## CGe<sub>2</sub>Si<sub>2</sub>Sn (Imm2), (010)-oriented surface, 7.8-Å-thick slab
DFT-PBE results
electron work function: 4.47 eV

## NTiW (P3m1), (11-20)-oriented surface, 7.5-Å-thick slab
DFT-PBEsol results
electron work function: 3.67 eV

## Fe2CoNi (P4/mmm), (110) surface, 4.1 Å film
DFT-PBE results
electron work function: 4.40 eV

## WMoN2 (Imm2), (100) surface, 4.3 Å film
optB88-vdW results
electron work function: 4.58 eV